Computed values

crystal, symmetry, system, method, remark, highest phonon wavenumber at q = 0 (without LO–TO splitting) [cm^-1]
BiIn2Se, R-3m, in the In2BiTe lattice, HSE, without LO-TO splitting, 96